When Ti2Ta2Co3RuAl8 [Fmm2] is calculated with r2SCAN, the atomic volume is 14.7 A^3/atom. When a substitutional Ge impurity at the O site (site 2 of 5) in β-magnesium molybdate (sublattice concentration 1/32) is calculated with PBEsol+DMFT, the long-time d-shell moment in the paramagnet (maximum over sites) is 0.910 μB and the largest instantaneous d-electron local moment is 1.728 μB. We ran HISS on the (110) facet of Ti2V2GaS8 [Imm2] (4.8-Å-thick slab) and found that its valence band maximum below the vacuum level is 6.46 eV. We ran r2SCAN on the (100) facet of TaW4Mo4 [I4/mmm] (18.9-Å-thick slab) and found that its WF is 4.13 eV.